Calculated properties

r2SCAN predicts that AgNiCuAl (Pmmm, #47) has a theoretical density of 8.119 g/cm³, a mean nearest-neighbour distance of 2.585 angstrom, an a-axis lattice constant of 3.516 angstrom, a b of 3.789 angstrom, a c-axis length of 3.947 angstrom and a mean distance between the silver site and the 12 closest atoms of 2.654 angstrom. PBEsol+DMFT gives La3VSb5 (P63/mcm, #193) a maximum long-time d-shell magnetic moment in the paramagnetic phase of 1.900 Bohr magnetons, a max. instantaneous d moment of 2.544 Bohr magnetons and a QP mass enhancement of 2.900.